First-principles data

TASK predicts that monoclinic oxygen (C2/m) (at a pressure of 3 GPa) (remark: doubtful) has a hole effective mass (harmonic mean over directions) of 1.567 m₀.